Calculated properties

When the band of the wag of BH2 bonded to Ge and Si (mixed with the Ge-B stretch of BH2 bonded to Ge and Si; bend of SiH bonded to B and two Si; the lower in wavenumber of 2 such; one mode per cell) at the reacting site after the step BH3(g) → BH2* + H* (at the two atoms of one dimer (bare Si and bare Ge)) on otherwise H-terminated Si(001)-2×1 (2.4 nm² cell) is calculated with r2SCAN+rVV10 (remark: not checked against measurements; this method's intensities are noisy on Si and Ge, and weak ones by twofold or more; the product may have lower forms), the surface-normal component of the infrared intensity per cell is 0.4 km/mol.
When the reaction CH3C(C)CH2* → CH3C(C)CH* + H* on Mo(110) is calculated with harmonic transition-state theory on rev-vdW-DF2 (remark: this method missed its lab check on barriers), the log10 of the rate constant of the forward reaction in s⁻¹ at 200 °C is 9.9, the log10 of the rate constant of the forward reaction in s⁻¹ at 300 °C is 10.5, the log10 of the rate constant of the forward reaction in s⁻¹ at 400 °C is 11.0 and the log₁₀(k_−1/s⁻¹), reverse step, per site with θ = 1 for each reacting adsorbate, T = 300 °C is 4.4.
We ran r2SCAN+rVV10 on one Ne atom in vitreous ZrO2 (at one cell's lowest site, centred 2.37 Å from the nearest atom of the undisturbed glass, closest contact Ne to O 2.44 Å) (remark: not checked against measurements; a learned potential made the glass) and found that its solution energy (relative to the free gas, negative if bound) is 0.22 eV and its zero-point correction to the dissolution energy is 0.03 eV.
When an O atom (neighbours Zn at 1.91 Å (which has 3 O), Zn at 1.94 Å (3 O), Zn at 1.95 Å (5 O), Zn at 1.95 Å (4 O); 2.49 Å from the defect) at an O vacancy holding one H (charge -1; as H on metal; the missing O was bonded to 4 Zn; nearest metals Zn at 1.4 Å, Zn at 1.6 Å, Zn at 1.8 Å, Zn at 2.2 Å and Zn at 3.6 Å) in non-crystalline Ga-Zn oxide of metal composition Ga:Zn = 1:5 is calculated with r2SCAN (remark: not checked against measurements; a learned potential made the glass; metals trap two of the electrons, and in HSE06 such forms are almost never as stable as charge +1; without the cell's charged background, about 0.2 eV higher per unit of positive charge; with the core hole its sign may differ), the initial-state oxygen 1s core-electron binding energy minus its mean value in the film without defects is -0.32 eV and the O 1s binding energy shift in the initial-state approximation, relative to the same atom without the defect is -0.72 eV.
We ran PW6B95-D3(BJ)//ωB97X-D3(BJ) on the reactant complex of the gas-phase reaction MoH2Cp2 + Si(OH)2(OSiH3)2 → MoH(OSi(OH)(OSiH3)2)Cp2 + H2 (singlet; second reactant: a molecular model of a geminal silanol; surface modeled: silica) (remark: not checked against measurements) and found that its ΔH(298 K) relative to separated reactants is -47.9 kJ mol⁻¹.
When the reaction Co(tmeda)Cl2(g) + 16/3 SiH2I2(g) → CoSi2(s) + tmeda(g) + 8/3 SiI4(g) + 2/3 SiHCl3(g) + 5 H2(g) (tmeda: tetramethylethylenediamine) is calculated with RPBE//rev-vdW-DF2 (remark: this method missed its lab check, putting depositions too far uphill), the electronic energy change of the reaction, ΔE is -1.84 eV, the ΔG at 200 °C with each gas at 1 bar is -3.10 eV, the ΔG at 300 °C with each gas at 1 bar is -3.31 eV and the ΔG at 400 °C with each gas at 1 bar is -3.53 eV.
When the gas-phase reaction MoOCl4 + HOSiH2OSiH2OH → Mo(OSiH2OSiH2OH)(OH)Cl4 (second reactant: a molecular model of a pair of neighbouring silanols; surface modeled: silica) is calculated with PBE0-D3(BJ)//ωB97X-D3(BJ) (ωB97X-V for some structures) (remark: not checked against measurements; a proton relay through the neighboring OH wasn't searched, and can be far lower), the enthalpy of the singlet transition state relative to the separated reactants at 298 K is 79.3 kJ mol⁻¹.
When the gas-phase reaction Ti(nPr)(NMe2)3 → TiH(NMe2)3 + propene is calculated with CCSD(T)//PBE0-D3(BJ) (remark: not checked against measurements), the 298 K reaction enthalpy is 110.6 kJ mol⁻¹.
We ran LAK + Boltzmann transport on D019 Al3Y(0001) with one adsorbed N atom per cell (137 Å² surface cell) (remark: the same calculation in r2SCAN missed its lab check on pure metals; includes a change of the whole surface's reconstruction) and found that its degree of diffuse electron scattering, 1 - p (0 when purely specular) is 0.667, its dρ/d(1/t) per surface in the thick-film limit is 38.24 μΩ cm nm, its diffuse electron scattering cross section per defect is 48.1 Å² and its defect-induced increase in the resistivity-thickness product, scaled to a defect density of 1 nm⁻² is 27.56 μΩ cm nm.
We ran PW6B95-D3(BJ)//ωB97X-D3(BJ) on the gas-phase protolysis Mo(CH2CHCH2)Cp(CO)2 + HCl → MoCpCl(CO)2 + CH3CHCH2 (remark: the same calculation in ωB97M-V missed its lab check on activation energies) and found that its ΔHTS (298 K, singlet, step 1 of 2, vs. separated reactants) is 76.2 kJ mol⁻¹.
When anatase TiO2 with 2 Ga for Ti and 2 interstitial Li in 8 formula units (lowest arrangement found, stress-free, space group P-1, the ideal anatase cell's axes a ≤ b) is calculated with PBEsol on r2SCAN+rVV10 geometries (remark: this method missed its lab check), the electronic contribution to the permittivity along a is 6.18, the ε∞ (E ∥ b) is 5.82 and the high-frequency dielectric constant along c is 5.55.
When magnesium at a substitutional site (MgC) in cubic diamond (carbon) (charge +1, spin 3/2, about Td symmetry, nucleus: C with 4 C at 1.52 to 1.55 Å, 2.31 Å from the atom with the most spin, mean of 12 alike) is calculated with HSE06, the smallest-magnitude principal value of the ¹³C hyperfine tensor is 7.21 MHz, the A(¹³C) principal value (second largest in magnitude) is 7.32 MHz, the largest-magnitude principal value of the ¹³C hyperfine tensor is 13.1 MHz and the core-polarization correction to the ¹³C Fermi-contact hyperfine coupling is -1.83 MHz.
When the gas-phase dissociative electron attachment e⁻ + BEt2Cl → BEtCl + C2H5⁻ is calculated with ωB97M-V//ωB97X-D3(BJ) (remark: not checked against measurements), the Eth (thermochemical, 0 K) is 4.65 eV.
We ran HSE06 on O on N's site next to a vacancy of Ga in wurtzite GaN (P63mc) (charge +1, spin 3/2, about Cs symmetry, nucleus: O with 3 Ga at 1.91 to 1.92 Å, part of the defect, 3.57 Å from the atom with the most spin) (remark: a state with opposed spins is lower; the ground state is unsure) and found that its ¹⁷O HFC principal value Aii (lowest in magnitude) is -0.17 MHz, its principal component of A(¹⁷O) with the second-largest magnitude is -0.26 MHz, its largest-magnitude principal value of the ¹⁷O hyperfine tensor is -2.28 MHz and its A_iso^core(¹⁷O) is 0.60 MHz.
When the reaction PH3(g) → PH2* + H* (dissociative adsorption) at the two atoms of one dimer (bare Ge and bare Ge) on clean Ge/Si(001)-(2×1) surface with three Ge layers on top (2.36 nm² cell) is calculated with transition-state theory on RPBE//r2SCAN+rVV10 (remark: r2SCAN+rVV10 missed its lab check on barriers), the log₁₀ of the rate of crossing the barrier from the gas, per free site, in s⁻¹, at p = 1 Torr and T = 400 °C is -2.2, the log₁₀ of the rate of crossing the barrier from the gas, per free site, in s⁻¹, at p = 1 Torr and T = 600 °C is -1.2, the log₁₀ of the rate of crossing the barrier from the gas, per free site, in s⁻¹, at p = 1 Torr and T = 800 °C is -0.4, the log₁₀ of the rate of crossing the barrier from the gas, per free site, in s⁻¹, at p = 1 Torr and T = 1000 °C is 0.1, the log10(k/s⁻¹) from the adsorbed state at 400 °C is 5.8 and the log10(k/s⁻¹) from the adsorbed state at 600 °C is 7.3.
When the etch step (*N)SiF3 + *Si-F → *N-*Si + SiF4(g), where the two that stay were already bonded before the step (SiF4 leaving, with a neighbour's F; once the site has reacted with 2 HF) on β-Si3N4(0001) (θ_F = 6.0 nm⁻², θ_NH = 6.0 nm⁻²) (1.50 nm² cell) is calculated with ωB97M-V//r2SCAN+rVV10 with a CCSD(T) cluster correction (remark: r2SCAN+rVV10 missed its lab check on barriers; a higher saddle may lie on the way; the saddle covers only part of the step), the Ea is 2.80 eV and the effective barrier including desorption, defined as the largest rise from any state to a later state is 3.18 eV.